formula, symmetry, case, functional, remark, result
(100) surface of LiF, -, "top Li atom (originally bonded to 5 F) carrying 1 en (en = ethylenediamine), 1.18 nm² cell", r2SCAN+rVV10, -, Bader charge of the Li atom 0.91 e; summed ligand Bader charge 0.01 e; outward atomic displacement of Li 0.22 Å; shortest lithium–surface bond length 1.96 Å; residual coordination number of the Li atom to the surface 5
inverse spinel dizinc stannate, "P4₁22, No. 91", "lithium replacing zinc (LiZn), on the 4a site with 6 O neighbours at a mean 2.12 Å", DFT-r2SCAN, -, Bader charge on Li for defect charge state q = +1 0.90 e; Bader charge on Li for defect charge state q = -1 0.90 e
B₄C (tetraboron carbide), "Cm, No. 8", interstitial lithium atom (Liᵢ), DFT-r2SCAN, this charge state isn't settled, Bader charge on Li for defect charge state q = -1 0.84 e